- InGa3Sb4 in P-43m, neutral vacant antimony site (Va_Sb), 32-atom cell, from the pure elements: PBE (remark: doubtful) formation energy 2.23 eV
- Mg3Zn2O5 in R-3m, neutral vacant magnesium site (Va_Mg) (site 2 of 2), 40-atom cell, from the pure elements: PBEsol formation energy 7.29 eV
- CsOs2O6 in I41/amd, neutral vacant oxygen site (Va_O), 36-atom cell, from the pure elements: MACE-MPA-0 (machine-learned potential) formation energy 3.18 eV
- IrO2 (iridium dioxide) in P42/mnm, neutral oxygen self-interstitial (O_i), 24-atom cell, O-rich: PBEsol formation energy 3.57 eV
- TaNbC in P3m1, neutral vacant niobium site (Va_Nb), 27-atom cell, from the pure elements: WC (remark: doubtful: it includes the strain energy of another functional's geometry) formation energy 5.24 eV
- ilmenite NiTiO3 in R-3, neutral Ni vacancy, 40-atom cell, from the pure elements: PBE (remark: doubtful) formation energy 2.05 eV
- GaN (gallium(III) nitride), neutral interstitial hydrogen atom (H_i), under +1% of biaxial strain in the (0001) plane, 36-atom cell, N-rich: PBEsol formation energy 2.68 eV
- Hf3ZrO8 in P2/m, neutral interstitial lithium atom (Li_i), 24-atom cell, from the pure elements: PBE (remark: doubtful: it includes the strain energy of another functional's geometry) formation energy 0.30 eV
- Cu2InGaO4 in C2/m, neutral Ga vacancy, 32-atom cell, from the pure elements: PBEsol formation energy 5.70 eV
- AlN (aluminum nitride), neutral vacant nitrogen site (Va_N), 36-atom cell, Al-rich: PET-OMat-S (machine-learned potential) formation energy 1.62 eV
- In2Ga2AsSb3 in P1, neutral vacant antimony site (Va_Sb) (site 3 of 3), 32-atom cell, from the pure elements: r2SCAN (remark: doubtful) formation energy 2.75 eV
- V2Mo8Ge3Si3 in C2, neutral vacant molybdenum site (Va_Mo) (9-fold site), 32-atom cell, from the pure elements: PBE formation energy 1.49 eV